Q: What does DFT (LDA) give for a two-dimensional structure of stibnite (Sb₂S₃) (1-layer-thick film)?
A: The hole mass (harmonic mean over directions) is 1.353 m_e.

Task: estimate the DFT (PBEsol) result for Co replacing Ni in NiNbTe₅ (P2₁/m, #11) (1 out of 4) (remark: doubtful: it includes the strain energy of another functional's geometry).
Answer: substitution energy 0.60 eV

Q: What does BEEF-vdW give for a neutral N vacancy (site 2 of 3) in Hf5TiN5 (C2/m) (33-atom cell, from the pure elements) (remark: doubtful: it includes the strain energy of another functional's geometry)?
A: The formation energy is 3.17 eV.

Task: estimate the DFT (LDA) result for a neutral H interstitial in RbO8 (P4/mmm) (36-atom cell, O-rich) (remark: doubtful: a missing or small moment may come from starting with too little spin, or none).
Answer: formation energy 2.31 eV

Task: estimate the DFT (r2SCAN) result for neutral B at an interstitial site in Co₂SrN₂ (I4/mcm, #140) (30-atom host supercell).
Answer: largest shift of a host atom 0.687 Å

Task: estimate the DFT (LDA) result for InGa5Al2N8 (P-42m).
Answer: calculated widest gap near the Fermi level 1.853 eV and calculated gap between filled and empty levels 1.853 eV

Task: estimate the DFT (PBEsol) result for the (110) surface of Cs5AgBr4 (I4/mmm) (10.8 Å film).
Answer: electron affinity 1.74 eV

Q: What does DFT (r2SCAN) give for Fe substituting for Mo (site 1 of 3) in Mo3VS3Se5 (P3m1) (1 in 9) (remark: doubtful: it includes the strain energy of another functional's geometry)?
A: The substitution energy is 3.10 eV.